| crystal | case | method | remark | ¹⁷O NMR quadrupolar coupling parameter C_Q [MHz] | EFG asymmetry parameter η |
|---|---|---|---|---|---|
| non-crystalline InGaZnO4 formed by cooling at 3 kelvin per picosecond | O atom (of a hydroxyl; neighbours In at 2.08 Å (which has 6 O), In at 2.16 Å (5 O); H at 0.981 Å; 0.98 Å from the defect) at interstitial H (charge -1; as a hydroxyl; nearest metals Ga at 2.4 Å, Ga at 2.4 Å, In at 2.6 Å, In at 2.7 Å and In at 2.9 Å) | DFT (r2SCAN) | such values missed their lab check; a learned potential made the glass; metals trap two of the electrons, and in HSE06 such forms are almost never as stable as charge +1; the sign means little, as η is near 1 | 6.61 | 0.88 |